Simulation summary

HSE03 gives the (10-10) surface of MgRh3In2 [P-3m1] (3.9 Å film) a work function φ of 4.4 eV.
DFT-HSE06 predicts that a (110)-oriented surface of Ga₂GeS [I4̄2d, No. 122] (4.0 Å film) has a VBM depth below vacuum of 5.5 eV.
DFT (LDA) predicts that the (10-10) surface of RhPd [P-3m1] (9.4 Å film) has an average DOS within approximately ±0.2 eV of the Fermi level of 1.862 states/eV per atom.
DFT-r2SCAN gives a neutral O vacancy (site 4 of 4) in K2TiNbO6 [P4mm] (30-atom cell) a mean outward relaxation of the nearest neighbours around the defect of 0.157 Å and a maximum host-atom displacement Δr_max of 0.319 Å.
DFT-HSE06 gives a Co-for-Pd substitution (Co_Pd) (site 1 of 2) in Pd₃Rh [I4/mmm, No. 139] (1 in 24) an average DOS within approximately ±0.4 eV of the Fermi level of 0.517 states/eV per atom, a degree of spin polarisation around EF of -66.60 %, a M_tot per cell of 24.46 μ_B and a maximum local spin moment of 2.576 μ_B.
DFT-HSE06 predicts that the neutral Sr vacancy (V_Sr) in Nb₄Sr₃O₁₂ [Im3̄, No. 204] (38-atom cell, from the pure elements) (remark: doubtful: it includes the strain energy of another functional's geometry) has a defect formation energy of 3.2 eV.
DFT-HSE06 predicts that Sn₂FeZr₃Hf₃ [P6̄2m, No. 189] has a formation energy per atom of -0.2 eV atom⁻¹.
DFT-HSE06 predicts that Al₆ZnMgEu₂ [C222, No. 21] has a formation energy per atom of -0.3 eV atom⁻¹.
DFT-r2SCAN gives BaZnAl3 [I4mm] a lattice parameter a of 4.449 Å and a lattice constant c of 11.48 Å.
PET-OMat-S (machine-learned potential) predicts that Mn₆W₂MoSi₃ [C2/m, No. 12] has an average volume per atom of 12 Å3/atom.
DFT-PBEsol predicts that the neutral Cs vacancy (V_Cs) in PdCs₂I₂Cl₄ [I4/mmm, No. 139] (36-atom cell, from the pure elements) has a defect formation energy of 4.4 eV.
DFT-r2SCAN gives In substituting for Co in La2CoPtO6 [P21/c] (1 in 4) a calculated widest band gap in the vicinity of the Fermi level of 0.267 eV and a calculated E_LUMO − E_HOMO of 0.000 eV.
SOGGA predicts that a nanosheet of GaInSSe has an electron affinity χ of 4.6 eV.
DFT-HSE06 predicts that In₅AlRh₂Y₆Ge₄ [Amm2, No. 38] (remark: doubtful: it includes the strain energy of another functional's geometry) has a formation energy per atom of -0.9 eV atom⁻¹.
DFT-HSE06 gives Ag₂PtSr₅ [C2/c, No. 15] an average DOS within approximately ±0.4 eV of the Fermi level of 0.517 states/eV per atom.
DFT-HSE06 gives the (11-20) surface of La2NiTiO6 [R-3] (8.3 Å film) (remark: not the ground state) a mean nearest-neighbour distance of 2.002 Å, a height difference between the highest and lowest nuclei in the film of 7.501 Å and a smallest interatomic separation of 1.817 Å.
r2SCAN+D3(BJ) gives a S-for-O substitution (S_O) (next to 1 Ir) in IrBa₂O₄ [I4/mmm, No. 139] (1 in 20) a ΔE_sub of 2.0 eV.
PET-OMat-S (machine-learned potential) predicts that the neutral Ge vacancy (V_Ge) (site 1 of 3) in Ge₇C [R3m, No. 160] (under -1.6% of biaxial strain in the (111) plane, 32-atom cell, Ge-rich) has a defect formation energy of 1.1 eV.
MACE-MPA-0 (machine-learned potential) predicts that a Ru-for-Nb substitution (Ru_Nb) in lithium niobite (LiNbO₂) (1 in 8) has a ΔE_sub of 3.8 eV.
DFT-HSE06 gives Ir₆ScSi₄ [P6̄m2, No. 187] an average DOS within approximately ±0.4 eV of the Fermi level of 0.212 states/eV per atom.
SevenNet-l3i5 (machine-learned potential) gives Y3ScIn2N6 [Pmmm] a vt (polycrystal) of 3.705 km/s and a Debye temperature (elastic) of 512.3 K.
DFT-r2SCAN gives a (110)-oriented surface of Fe₄TaHf₃ [P4/mmm, No. 123] (8.7 Å film) a work function φ of 4.5 eV.
DFT-HSE06 predicts that Si substituting for Ga in SrCuGa2Al [I-4m2] (1 in 10) has a ΔE_sub of -0.1 eV.
DFT-r2SCAN gives a (100)-oriented surface of Ga₄Ca [I4/mmm, No. 139] (13.0 Å film) an average DOS within approximately ±0.2 eV of the Fermi level of 0.274 states/eV per atom.
DFT-HSE06 gives Bi₂Y₂Ba₂S [I4/mmm, No. 139] a calculated energy band gap of 0.0 eV.
r2SCAN+D3(BJ) predicts that Bi substituting for Te in a sheet of TaWS3Te (1 in 6) (remark: doubtful) has a work function φ of 5.8 eV.
DFT-HSE06 gives Zr substituting for Ta (next to 8 Ta) in Ta8Pt [Fmmm] (1 in 32) an average DOS within approximately ±0.4 eV of the Fermi level of 0.709 states/eV per atom.
DFT-r2SCAN predicts that a nanosheet of Sn₂ZrS₅Se [Cm, No. 8] (1 layer) has an electron affinity χ of 5.5 eV.
DFT-PBEsol predicts that a neutral Sb vacancy in Sr2Au2Sb [C2/m] (30-atom cell) (remark: doubtful: it relaxed to a cell whose proportions differ from the given one's by over 8%) has an average DOS within approximately ±0.4 eV of the Fermi level of 0.438 states/eV per atom.
PET-OMat-S (machine-learned potential) gives Sn substituting for As in Sc5As4S [I4/m] (1 in 16) a ΔE_sub of 2.2 eV.
DFT-HSE06 gives a (110)-oriented surface of Cu₃Ag₂F₈ [C2/m, No. 12] (15.3 Å film) (remark: doubtful: the cells may differ in a second way, such as a distortion that only some of them made, so their differences needn't come from the stated change) a calculated energy band gap of 3.4 eV.
HISS gives a (100)-oriented surface of PdPt₂Ta [Pmmn, No. 59] (13.6 Å film) a work function φ of 5.0 eV.